First-principles data

monoclinic C11H13NO (P21, No. 4)
functional: r2SCAN+rVV10
distance between the nearest carbon and hydrogen atoms: 1.08 Å
distance between the nearest carbon and oxygen atoms: 1.23 Å
distance between the nearest carbon and nitrogen atoms: 1.36 Å
shortest C–C distance: 1.39 Å

Ba2MgAg6Al (R-3m)
functional: r²SCAN
distance between the nearest silver and aluminum atoms: 2.55 Å
distance between the nearest magnesium and silver atoms: 2.75 Å
distance between the nearest barium and silver atoms: 3.50 Å

cubic K2CrBr6 (Fm-3m, No. 225)
functional: r2SCAN+U+rVV10
distance between the nearest chromium and bromine atoms: 2.49 Å
distance between the nearest potassium and bromine atoms: 3.59 Å

trigonal La14Ru3Pt6 (P3m1, No. 156)
functional: r²SCAN
distance between the nearest lanthanum and ruthenium atoms: 2.62 Å
distance between the nearest lanthanum and platinum atoms: 2.86 Å

orthorhombic CaPd2Ge (Cmcm, No. 63)
functional: r²SCAN
distance between the nearest palladium and germanium atoms: 2.53 Å
distance between the nearest calcium and germanium atoms: 2.93 Å

rhombohedral CoSc2TiO6 (R3, No. 146)
functional: r2SCAN+U
distance between the nearest titanium and oxygen atoms: 1.90 Å
distance between the nearest cobalt and oxygen atoms: 2.03 Å
distance between the nearest scandium and oxygen atoms: 2.04 Å

orthorhombic ordered Hg0.5Zn0.5S (Pmc21, No. 26)
functional: r²SCAN
distance between the nearest zinc and sulfur atoms: 2.33 Å
distance between the nearest mercury and sulfur atoms: 2.55 Å

Ti2Zn2Sn (Cmmm)
functional: r²SCAN
shortest Zn–Zn distance: 2.41 Å
distance between the nearest zinc and tin atoms: 2.66 Å
distance between the nearest titanium and zinc atoms: 2.78 Å

rhombohedral BaPdAgAu (R3m, No. 160)
functional: r²SCAN
distance between the nearest palladium and silver atoms: 2.74 Å
distance between the nearest silver and gold atoms: 2.77 Å
distance between the nearest barium and palladium atoms: 3.08 Å

hexagonal Sr2ZnGe2Si (P63/mmc, No. 194)
functional: r²SCAN
distance between the nearest zinc and silicon atoms: 2.44 Å
shortest Ge–Ge distance: 2.62 Å
distance between the nearest strontium and germanium atoms: 3.18 Å

cubic Cs2PaAt6 (Fm-3m, No. 225)
functional: r2SCAN+rVV10
distance between the nearest protactinium and astatine atoms: 3.11 Å
distance between the nearest cesium and astatine atoms: 4.30 Å

triclinic Ag2HgAuF8 (P-1, No. 2)
functional: r²SCAN
distance between the nearest gold and fluorine atoms: 1.95 Å
distance between the nearest silver and fluorine atoms: 2.17 Å
distance between the nearest mercury and fluorine atoms: 2.23 Å

Ca2CoRh4B4 (Fmmm)
functional: r²SCAN
distance between the nearest cobalt and boron atoms: 2.02 Å
distance between the nearest rhodium and boron atoms: 2.13 Å
distance between the nearest calcium and boron atoms: 2.94 Å

CsK2CoO2 (I4/mmm)
functional: r²SCAN
distance between the nearest cobalt and oxygen atoms: 1.74 Å
distance between the nearest potassium and oxygen atoms: 2.72 Å
distance between the nearest cesium and oxygen atoms: 3.13 Å

tetragonal Zr4RhZn3 (P4/mmm, No. 123)
functional: r²SCAN
distance between the nearest zirconium and rhodium atoms: 2.84 Å
distance between the nearest zirconium and zinc atoms: 2.88 Å

tetragonal YGa2Bi (P4/mmm, No. 123)
functional: r²SCAN
distance between the nearest gallium and bismuth atoms: 3.17 Å
distance between the nearest yttrium and gallium atoms: 3.17 Å

monoclinic Ca5Co2Nb4O18 (Pc, No. 7)
functional: r2SCAN+U
distance between the nearest niobium and oxygen atoms: 1.88 Å
distance between the nearest cobalt and oxygen atoms: 1.91 Å
distance between the nearest calcium and oxygen atoms: 2.33 Å

monoclinic TaPt8Ga2 (C2/m, No. 12)
functional: r²SCAN
distance between the nearest platinum and gallium atoms: 2.53 Å
distance between the nearest tantalum and platinum atoms: 2.70 Å

orthorhombic RbYbFeSe3 (Cmcm, No. 63)
functional: r2SCAN+rVV10
distance between the nearest iron and selenium atoms: 2.37 Å
distance between the nearest ytterbium and selenium atoms: 2.83 Å
distance between the nearest rubidium and selenium atoms: 3.45 Å

cubic CaMgInGa (F-43m, No. 216)
functional: r²SCAN
distance between the nearest calcium and gallium atoms: 3.11 Å
distance between the nearest calcium and indium atoms: 3.11 Å
distance between the nearest magnesium and indium atoms: 3.11 Å

Mg14ZnAl (P-6m2)
functional: r²SCAN
distance between the nearest magnesium and zinc atoms: 3.07 Å
shortest Mg–Mg distance: 3.08 Å
distance between the nearest magnesium and aluminum atoms: 3.10 Å

cubic CdMnCr4S8 (F-43m, No. 216)
functional: r²SCAN
distance between the nearest chromium and sulfur atoms: 2.41 Å
distance between the nearest manganese and sulfur atoms: 2.41 Å
distance between the nearest cadmium and sulfur atoms: 2.48 Å

tetragonal Ta4Nb5V (P4/mmm, No. 123)
functional: r²SCAN
distance between the nearest niobium and vanadium atoms: 2.79 Å
distance between the nearest tantalum and niobium atoms: 2.85 Å

rhombohedral Ni3Au2Sn2 (R-3m, No. 166)
functional: r²SCAN
distance between the nearest nickel and tin atoms: 2.50 Å
distance between the nearest nickel and gold atoms: 2.70 Å

monoclinic RbKNa2Br4 (P2/m, No. 10)
functional: r2SCAN+rVV10
distance between the nearest sodium and bromine atoms: 2.99 Å
distance between the nearest potassium and bromine atoms: 3.27 Å
distance between the nearest rubidium and bromine atoms: 3.32 Å

orthorhombic Y3Cu5Al6 (Pmmn, No. 59)
functional: r²SCAN
distance between the nearest copper and aluminum atoms: 2.50 Å
shortest Cu–Cu distance: 2.65 Å
distance between the nearest yttrium and copper atoms: 2.92 Å

Sr2PdPt4Sn3 (P-4m2)
functional: r²SCAN
distance between the nearest platinum and tin atoms: 2.61 Å
distance between the nearest palladium and platinum atoms: 2.73 Å
distance between the nearest strontium and platinum atoms: 3.31 Å

IrPt3Sn4 (P2/m)
functional: r²SCAN
distance between the nearest iridium and tin atoms: 2.71 Å
distance between the nearest platinum and tin atoms: 2.72 Å

tetragonal Sc2Ni3IrSn4 (P-4m2, No. 115)
functional: r²SCAN
distance between the nearest nickel and tin atoms: 2.39 Å
distance between the nearest iridium and tin atoms: 2.58 Å
distance between the nearest scandium and tin atoms: 3.13 Å

monoclinic Mg4GeS6 (Cc, No. 9)
functional: r²SCAN
distance between the nearest germanium and sulfur atoms: 2.18 Å
distance between the nearest magnesium and sulfur atoms: 2.47 Å

trigonal CaScOsO6 (P-31c, No. 163)
functional: r²SCAN
distance between the nearest osmium and oxygen atoms: 1.88 Å
distance between the nearest scandium and oxygen atoms: 2.09 Å
distance between the nearest calcium and oxygen atoms: 2.37 Å

rhombohedral Ni3RhGa4 (R3, No. 146)
functional: r²SCAN
distance between the nearest nickel and gallium atoms: 2.41 Å
distance between the nearest rhodium and gallium atoms: 2.46 Å